Calculated properties

We ran DLPNO-CCSD(T)/CBS//B3LYP-D4 plus ωB97M-V/SMD solvation on NH2OH + Ti(OH)3(NHTi(OH)3) → Ti(OH)3(ONH2) + Ti(OH)3(NH2) (in water) (undissociated solutes at 1 mol L⁻¹ in pure water, no explicit solvent molecules) (remark: checked against only a few measurements) and found that its ΔG_rxn at 25 °C is -98.9 kJ/mol.